DFT results

RPBE run on S diffusion along the Σ9 (221)[1-10] symmetric tilt grain boundary in fcc Ag (remark: the same calculation in r2SCAN missed its lab check; may depend on the cell's width) finished: S interstitial(cy) migration barrier along [11-4] = 0.86 eV
r2SCAN + Boltzmann transport run on C54 TiSi2(001) with one adsorbed N atom per cell, 157 Å² surface cell, with a the shortest axis and c the longest (remark: this method missed its lab check on pure metals; the bare face reconstructs in this cell) finished: non-specularity 1 − p of electron scattering (0 if specular) = 0.401, direction-averaged (ρ − ρ_bulk)·d per surface of a thick film = 6.58 μΩ cm nm, resistivity increase due to surface scattering times film thickness, per surface, for thick films carrying current along [100] = 6.33 μΩ cm nm, resistivity increase due to surface scattering times film thickness, per surface, for thick films carrying current along [010] = 6.84 μΩ cm nm, non-specular (diffuse) scattering cross section per defect = 21.6 Å², excess ρ·t over the clean surface for a normalized defect density of 1 nm⁻² = 3.56 μΩ cm nm
DFT-r2SCAN run on Ti substituting for Hf in a stack of amorphous HfO2 sandwiched between TiN(001) electrodes, interface #1, 2.1 Å from the electrode's outermost atomic layer, first shell of 1 N and 5 O, 8.6×10¹³/cm² (remark: one site in one model) finished: electron transfer to the electrode from the defect (QTAIM/Bader), number of electrons = -0.35, minimum bond length at the Ti atom (Ti–O bond) = 1.88 Å, Bader charge of the Ti atom = 2.07 e
RPA@PBEsol//r2SCAN+rVV10 run on HF on fluorinated anatase-phase TiO2(101) with terminal and bridging F densities of 5.2 and 5.2 nm⁻², molecular adsorption, coverage 0.86 nm⁻² (remark: not checked against measurements) finished: ΔE_ads (negative means binding) = -0.16 eV
DFT-HSE06 run on monoclinic hafnium dioxide [P2_1/c], Cr on the Hf site, charge -2, spin 2, about C1 symmetry, nucleus: O with 2 Hf at 1.95 to 1.96 Å, 2.61 Å from the atom with the most spin finished: isotropic part of the ¹⁷O hyperfine tensor = -4.98 MHz, ¹⁷O anisotropic hfi parameter (A∥ − a)/2 = -0.99 MHz, ¹⁷O quadrupolar coupling constant CQ = 1.03 MHz, EFG asymmetry (Vxx − Vyy)/Vzz = 0.45, integrated spin magnetization in the atom's Voronoi volume = 0.025 electrons, atomic s spin population ρs (PAW sphere) = 0.002 electrons
DFT-r2SCAN run on Mn-doped Σ5 (001) twist grain boundary in fcc Ir, one segregated atom for every 0.74 nm² of boundary (remark: not checked against measurements) finished: solute segregation energy at the fracture surface, lowest-energy site of both surfaces, relative to a substitutional site in bulk Ir (negative means attraction to the surface) = -0.39 eV
ωB97M-V//ωB97X-D3(BJ) run on gas-phase dissociative ionization e⁻ + SnCl2(NMe3) → SnCl2⁺ + NMe3 + 2 e⁻ (remark: not checked against measurements) finished: thermodynamic energy threshold E_thr at 0 K = 11.10 eV
ωB97M-V/SMD//B3LYP-D4 run on H3PO4 attack on SiH(OSiH3)2–OSiH3 (molecular model of hydridosilsesquioxane) in water with cleavage of the Si–O bond, 3 extra explicit H2O, [etchant] = 1 M, associative pathway (remark: this method missed its lab check) finished: gas-phase electronic term ΔE‡_gas of the Gibbs energy of activation at 25 °C = -96.1 kJ mol⁻¹, solvation contribution to the Gibbs free energy of activation (implicit solvent, 25 °C) = 92.0 kJ mol⁻¹, ZPE contribution to ΔG‡ at 25 °C = 14.7 kJ mol⁻¹, thermal correction to ΔH‡ at 25 °C (ZPE not included) = -6.5 kJ mol⁻¹, -TΔS term in the Gibbs free energy barrier at 25 °C = 72.7 kJ mol⁻¹